[r2SCAN ΔSCF] InGaZnO4 with an amorphous structure, O atom (neighbours Ga at 1.84 Å (which has 4 O), Ga at 1.85 Å (4 O), In at 2.21 Å (6 O)), melt-quench model no. 8, without defects (remark: not checked against measurements; a learned potential made the glass): XPS chemical shift ΔEb of the O 1s level relative to its mean in the defect-free film = 0.45 eV